r²SCAN+rVV10 run on monoclinic CsLiZn2Cl6 (space group C2/c) finished: ⟨q_Bader⟩(Cs) = 0.87 e, ⟨q_Bader⟩(Li) = 0.90 e, ⟨q_Bader⟩(Zn) = 1.19 e, ⟨q_Bader⟩(Cl) = -0.69 e